formula	symmetry	case	functional	remark	result	lab value
LiAg	-	(110)-oriented film, around 11 Å in thickness	DFT-r2SCAN	-	calculated energy band gap 0.00 eV	-
Ge₃Si₃C₂	#156	(112̄0) facet, 8.4 Å slab	DFT-PBE	doubtful: it includes the strain energy of another functional's geometry	γ_surf 0.31 J/m²	-
ZnPS₃	#12	-	rev-vdW-DF2	-	calculated energy band gap 1.92 eV	optical gap = 3.4 eV
HfZrSi₂O₈	#119	neutral silicon vacancy defect (site 2 of 2), vs. pure elements, 36 atoms/cell	DFT (LDA)	doubtful: it includes the strain energy of another functional's geometry	formation energy 15.90 eV	-
Al₂In₂GaAs₅	#6	-	DFT-PBE	-	directionally averaged hole effective mass (harmonic mean) 0.095 m_e	-
Cu₂InGaO₄	#164	(101̄0) facet, 5.4 Å slab	DFT-PBEsol	-	calculated minimum direct band gap 0.964 eV	-
TiAu₄	#87	tantalum replacing titanium, 16.7% Ta doping	optB88-vdW	doubtful	N(E) within ~0.4 eV of EF 0.529 states/eV per atom	-
In₄AlSb₅	#8	-	DFT-r2SCAN	-	E_form -0.24 eV per atom	-
Mg3H2Cl4	I4/mmm	neutral Mg vacancy (4-fold site), 36-atom cell	DFT-PBEsol	-	mean radial shift ⟨Δr⟩ of the defect's first neighbours (negative if inward) 0.430 Å; largest displacement magnitude among host-lattice atoms 0.430 Å	-
TiNiSi2	Pmmm	Co substituting for Ni, 1 in 8	DFT-PBEsol	-	ΔE_sub 0.11 eV	-
TiSb₂	#140	(101) facet, 8.7 Å slab	DFT-PBEsol	-	N(E) within ~0.2 eV of EF 0.676 states/eV per atom	-
β-FeB	Pnma	-	rev-vdW-DF2	-	magnetization M 0.55 μB per atom	saturation moment per atom = 0.56 μB (extrapolated to 0 K)